AlN, Al-site Mo, charge +2, spin 1/2, about Cs symmetry, nucleus: Al with 4 N at 1.87 to 1.96 Å, 3.2 Å from the atom with the most spin, mean of 2 alike | r2SCAN on HSE06 geometries (remark: the isotropic part lacks core polarization) | isotropic ²⁷Al hyperfine coupling a 16.8 MHz | axial ²⁷Al hyperfine coupling b (A∥ = a + 2b) 2.04 MHz
θ-Al2O3 (C2/m), Si on Al's site next to Si on Al's site, charge +1, spin 1/2, on the Al site with 4 O at a mean 1.77 Å and the Al site with 4 O at a mean 1.77 Å, about Cs symmetry, nucleus: Al with 6 O at 1.86 to 2.06 Å, 3.43 Å from the atom with the most spin, mean of 2 alike | r2SCAN on HSE06 geometries (remark: this charge is never the stable one; the isotropic part lacks core polarization) | isotropic ²⁷Al hyperfine coupling a 21.1 MHz | axial ²⁷Al hyperfine coupling b (A∥ = a + 2b) 1.35 MHz